Simulation summary

orthorhombic HfCrO5 (C2221) by PET-MAD, harmonic, on a structure that the potential relaxed and DFT didn't -> lowest optical phonon at Γ (negative if imaginary) by a learned potential 26 cm⁻¹, highest phonon at Γ without the LO shift by a learned potential 977 cm⁻¹, lowest phonon among the waves that double the cell (negative if imaginary) by a learned potential 19 cm⁻¹, most imaginary phonon (negative, or 0 if there is none) by a learned potential 0 cm⁻¹, top of the phonon spectrum by a learned potential 1058 cm⁻¹, mean phonon frequency by a learned potential 406 cm⁻¹
monoclinic YLaSiS5 (P21/c) by PET-MAD, harmonic, on a structure that the potential relaxed and DFT didn't -> lowest optical phonon at Γ (negative if imaginary) by a learned potential 60 cm⁻¹, highest phonon at Γ without the LO shift by a learned potential 571 cm⁻¹, lowest phonon among the waves that double the cell (negative if imaginary) by a learned potential 37 cm⁻¹, most imaginary phonon (negative, or 0 if there is none) by a learned potential 0 cm⁻¹, top of the phonon spectrum by a learned potential 574 cm⁻¹, mean phonon frequency by a learned potential 224 cm⁻¹
MgAlPO (P2) by PET-MAD, harmonic, on a structure that the potential relaxed and DFT didn't -> lowest optical phonon at Γ (negative if imaginary) by a learned potential 35 cm⁻¹, highest phonon at Γ without the LO shift by a learned potential 722 cm⁻¹, lowest phonon among the waves that double the cell (negative if imaginary) by a learned potential 18 cm⁻¹, most imaginary phonon (negative, or 0 if there is none) by a learned potential 0 cm⁻¹, top of the phonon spectrum by a learned potential 723 cm⁻¹, mean phonon frequency by a learned potential 348 cm⁻¹
orthorhombic Ni3NbP3 (Amm2) by PET-MAD, harmonic, on a structure that the potential relaxed and DFT didn't -> lowest optical phonon at Γ (negative if imaginary) by a learned potential 24 cm⁻¹, highest phonon at Γ without the LO shift by a learned potential 425 cm⁻¹, lowest phonon among the waves that double the cell (negative if imaginary) by a learned potential 11 cm⁻¹, most imaginary phonon (negative, or 0 if there is none) by a learned potential 0 cm⁻¹, top of the phonon spectrum by a learned potential 452 cm⁻¹, mean phonon frequency by a learned potential 235 cm⁻¹
Ag3SbO3 (P-31m) by PET-MAD, harmonic, on a structure that the potential relaxed and DFT didn't -> lowest optical phonon at Γ (negative if imaginary) by a learned potential 33 cm⁻¹, highest phonon at Γ without the LO shift by a learned potential 664 cm⁻¹, lowest phonon among the waves that double the cell (negative if imaginary) by a learned potential 20 cm⁻¹, most imaginary phonon (negative, or 0 if there is none) by a learned potential 0 cm⁻¹, top of the phonon spectrum by a learned potential 666 cm⁻¹, mean phonon frequency by a learned potential 275 cm⁻¹
LaPd2VO6 (P-1) by PET-MAD, harmonic, on a structure that the potential relaxed and DFT didn't -> lowest optical phonon at Γ (negative if imaginary) by a learned potential 15 cm⁻¹, highest phonon at Γ without the LO shift by a learned potential 839 cm⁻¹, lowest phonon among the waves that double the cell (negative if imaginary) by a learned potential 9 cm⁻¹, most imaginary phonon (negative, or 0 if there is none) by a learned potential 0 cm⁻¹, top of the phonon spectrum by a learned potential 856 cm⁻¹, mean phonon frequency by a learned potential 345 cm⁻¹
monoclinic SnTa4As5 (Cm) by PET-MAD, harmonic, on a structure that the potential relaxed and DFT didn't -> lowest optical phonon at Γ (negative if imaginary) by a learned potential 6 cm⁻¹, highest phonon at Γ without the LO shift by a learned potential 267 cm⁻¹, lowest phonon among the waves that double the cell (negative if imaginary) by a learned potential -28 cm⁻¹, most imaginary phonon (negative, or 0 if there is none) by a learned potential -28 cm⁻¹, top of the phonon spectrum by a learned potential 267 cm⁻¹
orthorhombic SnCrF7 (C2221) by PET-OMat, harmonic, on a structure that the potential relaxed and DFT didn't -> lowest optical phonon at Γ (negative if imaginary) by a learned potential 65 cm⁻¹, highest phonon at Γ without the LO shift by a learned potential 653 cm⁻¹, lowest phonon among the waves that double the cell (negative if imaginary) by a learned potential 27 cm⁻¹, most imaginary phonon (negative, or 0 if there is none) by a learned potential 0 cm⁻¹, top of the phonon spectrum by a learned potential 671 cm⁻¹, mean phonon frequency by a learned potential 291 cm⁻¹